DFT results

r2SCAN with spin–orbit coupling run on RbLiAc2O4 (space group Cmcm) finished: valence spin splitting = 0.00 meV, valence spin splitting coefficient α = 0.00 eV Å, conduction spin splitting = 0.00 meV, conduction spin splitting coefficient α = 0.00 eV Å
hybrid DFT (HSE06) run on CuMgMn4O8 (space group P1) finished: theoretical least direct gap = 2.06 eV
DFT (r2SCAN) run on CaLaSn (space group I4/mmm) finished: interband ε2 (3 eV) = 9.1, interband ε2 (5 eV) = 6.1
DFT (r2SCAN) run on Ca3IrGa3Ge2 (space group P-62m) finished: bulk modulus = 74 GPa